Calculated properties

Ba2PdGa (R3m) | r2SCAN meta-GGA | width of the energy window where the principal components of Re ε differ in sign: 0.00 eV | chroma √(a*² + b*²): 24 | CIE L*: 82 | red–green coordinate a*: -6 | color coordinate b*: 23 | minimum ħω_p over polarizations: 2.65 eV
Hf5Ge3N (P63/mcm) | r2SCAN meta-GGA | width of the energy window where the principal components of Re ε differ in sign: 0.00 eV | chroma √(a*² + b*²): 3 | CIE L*: 74 | red–green coordinate a*: -2 | color coordinate b*: 1 | minimum ħω_p over polarizations: 2.28 eV